Calculated properties

DFT (r2SCAN) run on MoFeSi in Pnma, (012) surface finished: E_surf = 2.37 J m⁻²
r2SCAN+rVV10 run on CsCl-type LaZn in Pm-3m, (210) surface finished: E_surf = 1.17 J m⁻²
r2SCAN+rVV10 run on (02-21)-oriented rhombohedral Rh3AsSe7 surface in #146 (remark: may be polar) finished: E_surf = 1.16 J m⁻²
DFT (r2SCAN) run on (10-11)-oriented rhombohedral Li4CaP2 surface in #166 finished: E_surf = 0.65 J m⁻²
DFT (r2SCAN) run on (102)-oriented orthorhombic Nb3SnH surface in #40 finished: E_surf = 2.07 J m⁻²
r2SCAN+rVV10 run on (331)-oriented eta-Ti3Zn3O surface finished: E_surf = 2.21 J m⁻²
DFT (PBEsol) run on (100)-oriented tetragonal CaLa4N4 surface in #87 finished: E_surf = 0.75 J m⁻²
DFT (r2SCAN) run on (001)-oriented tetragonal GeNbSe surface in #129 finished: E_surf = 0.06 J m⁻²